Compound  Symmetry  System  Theory  Remark  Result
purple plague (AuAl2)  Fm-3m  (311) surface, 9.1 Å film  DFT (PBEsol)  -  N(E) within ~0.2 eV of E_F 0.484 states/eV per atom
(11-20) rhombohedral CrAgTe₂ surface  R-3m, rhombohedral  7.9 Å thick film  DFT (PBEsol)  doubtful  N(E) within ~0.2 eV of E_F 0.149 states/eV per atom
rhombohedral Sc₂AsTe  R-3m, rhombohedral  -  DFT (r2SCAN)  -  N(E) within ~0.2 eV of E_F 0.462 states/eV per atom; Fermi velocity averaged over the Fermi surface 4.711 10⁵ m/s
rhombohedral Al₄CoRh₂Ir  R-3m, rhombohedral  -  hybrid DFT (HSE06)  -  N(E) within ~0.2 eV of E_F 0.215 states/eV per atom